Compound & Case & Method & Average length of the stretching bonds [angstrom] & Bond-projected interatomic force constant in Cartesian coordinates [eV/Å²] \\
\hline
OH-terminated α-cristobalite SiO$_2$(101) with 4.9 single Si-OH groups per nm² & band of the symmetric C-H stretch of CH3 bonded to Si (3 modes per cell) at the reacting site before the step O-SiMe3* + SiH(NMe2)3 → O-SiH(NMe2)2* + SiMe3(NMe2) (earlier: SiMe3(NMe2) binds at O-H and loses NMe2 as HNMe2), 1.6 nm² cell & r2SCAN+rVV10 & 1.095 & 30.0 \\